Simulation summary

1. cubic hafnium(IV) nitride (I-43d, cubic), Si_N: r²SCAN with HSE06 band edges zero phonon line (hole capture at charge -1) 1.17 eV, relaxation energy (hole capture at charge -1) 0.38 eV, mean phonon energy (hole capture at charge -1) 45 meV, lower bound on the Huang Rhys factor (hole capture at charge -1) 8.5, classical barrier to nonradiative capture (hole capture at charge -1) 0.40 eV, emission peak if radiative (hole capture at charge -1) 0.78 eV